First-principles data

With DFT (r2SCAN), we obtain for monoclinic Hf₄CS₅ in No. 12 (remark: metallic, and in good metals electrons carry most of the heat) a ratio of bulk to shear moduli (K/G) of 1.38, a longitudinal elastic wave velocity (v_l) of 4.68 km/s, a sound velocity v_T (shear mode) of 2.84 km/s, a Debye sound velocity v_D of 3.14 km/s, a T_Debye of 352 K and a theoretical minimum κ_L of 0.82 W/m-K.